crystal  system  functional  remark  result
In diffusion along the coincidence interface of Ru(0001) with Ti-terminated TiN(111)  matched at 16:13 surface cells, rotated by 13.9°, TiN strained by 0.3% and 0.3%  r2SCAN  this method missed its lab check; an idealized interface  energy change on segregation from the lowest-energy site in bulk Ru (negative if energetically favourable) -0.73 eV
(21-31) twin boundary in hcp ruthenium containing nickel impurities  solute coverage 1.07 atoms/nm²  RPBE  the same calculation in r2SCAN missed its lab check  min. E_seg, E(most stable segregation site) − E(most stable site in bulk Ru) -0.52 eV
O diffusion along the coincidence interface of Ru(0001) with β-Si3N4(0001)  matched at 25:3 surface cells, rotated by 30°, Si3N4 strained by 2.6% and 2.6%  PBEsol  the same calculation in r2SCAN missed its lab check; an idealized interface  energy change on segregation from the lowest-energy site in bulk Ru (negative if energetically favourable) -3.16 eV